Simulation summary

[HSE03] rhombohedral NiGeO3 in R-3, (11-20)-oriented surface, slab thickness = 9.9 Å: highest spin moment of any atom = 1.751 μB
[SCAN+rVV10] LaBrI2, sulfur atom occupying a bromine lattice site (S_Br) in a sheet, substituted fraction x = 1/8 (remark: doubtful: differences from other cells or methods may come from unequal k-meshes, smearings or other settings): highest spin moment of any atom = 0.475 μB